Mg2SnSiN4 (I-42m) by PBEsol+D3(BJ) -> average electron effective mass 0.31 m0
Cd2Zn3Te5 (R3m) by r²SCAN -> average electron effective mass 0.10 m0
LiCuSc2Te4 (I-42m) by LDA -> average electron effective mass 1.09 m0
Sr2AsCl (R-3m) by WC -> average electron effective mass 0.25 m0